Computed values

Crystal; Space group; Theory; Result
Sn₂Ca₃N₂; I4/mmm, tetragonal; DFT-r2SCAN; "interband ε2 at 0.5 eV 38; interband ε2 at 0.75 eV 17; interband ε2 at 1 eV 13; interband ε2 at 1.25 eV 6.7; interband ε2 at 1.5 eV 4.0; interband ε2 at 2 eV 4.0"
Ga₃ZnPt₂; Pmc2₁, orthorhombic; DFT-r2SCAN; "plasma frequency ωp 4.91 eV; root-mean-square Fermi velocity 8.89 ×10⁵ m/s; product of resistivity and mean free path 19.3 ×10⁻¹⁶ Ω m²; ωp,min 3.78 eV; maximum plasma energy ħω_p 6.37 eV; ρ × λ (best axis) 12.8 ×10⁻¹⁶ Ω m²"
CuPd₂Rh; P4/mmm, tetragonal; DFT-r2SCAN; "Rh 4d partial density of states at the Fermi level per eV per Rh atom 1.02; Pd 4d partial density of states at the Fermi level per eV per Pd atom 0.43; Cu 3d partial density of states at the Fermi level per eV per Cu atom 0.17"
Au₄Pd₂Ca; I4/mmm, tetragonal; DFT-r2SCAN; "C11 163 GPa; C12 123 GPa; C13 87.6 GPa; C33 201 GPa; C44 27.2 GPa; C66 57.0 GPa"
Zn₈CuPt₄; Pmm2, orthorhombic; DFT-r2SCAN; maximum ρλ over the transport axes 23.0 ×10⁻¹⁶ Ω m²
Cs₂SF₆; P3̄m1, trigonal; r²SCAN shifted to the HSE06 gap; "photon energy at which the direct absorption coefficient reaches 1 μm⁻¹ 5.27 eV; calculated optical absorption onset relative to Eg 0.31 eV; photon energy at which the direct absorption coefficient reaches 10 μm⁻¹ 5.28 eV; coefficient of direct absorption for 589 nm light 0.00 per μm; ideal solar cell efficiency for a 0.5 μm thick absorber with direct absorption only 0.0 %"
CrZnP₂O₇; P1̄, triclinic; r²SCAN+U; "effective density of states in the valence band at 300 K 1.1e+21 cm⁻³; energy offset ΔE to the next same-spin valence band 0.00 eV; depth of the opposite-spin valence-band top below the VBM 2.34 eV"
Al₂ZnPtSr; I4mm, tetragonal; DFT-r2SCAN; "C11 112 GPa; C12 46.2 GPa; C13 61.6 GPa; C33 118 GPa; C44 46.0 GPa; C66 28.2 GPa"
AlCs₆As₃; P2₁/m, monoclinic; r²SCAN+rVV10 shifted to the HSE06 gap; "calculated optical absorption onset relative to Eg 0.43 eV; photon energy at which the direct absorption coefficient reaches 10 μm⁻¹ 2.04 eV; coefficient of direct absorption for 589 nm light 15 per μm; ideal solar cell efficiency for a 0.5 μm thick absorber with direct absorption only 20.7 %"
Nb₄Zr₂Ge₃C₃; C2/c, monoclinic; DFT-r2SCAN; "4d orbital population per Zr atom (occupied states) 3.0; occupied Zr 4d band center relative to the Fermi level -3.15 eV; 4d orbital population per Nb atom (occupied states) 4.1; occupied Nb 4d band center relative to the Fermi level -3.28 eV; 4s orbital population per Ge atom (occupied states) 1.4; occupied Ge 4s band center relative to the Fermi level -8.92 eV"
YLa₂K₃S₆; C2/m, monoclinic; r²SCAN+rVV10; me* 0.67 m₀
PdCs₂Br₃Cl; Amm2, orthorhombic; r²SCAN+rVV10; mean atomic volume 39.3 Å^3/atom